Calculated properties

Calculations on CuInIrZr [F-43m, no. 216] with WC yield a computed band gap of 0.00 eV.